Within hybrid DFT (HSE06), Zn2PdAg3Mg2 (Fmmm) (remark: doubtful: the cell and its end members may not have kept one structure) is found to have an E_mix (ref. MgAg2Zn and MgPd2Zn, both P4/mmm) of 18.84 meV atom⁻¹.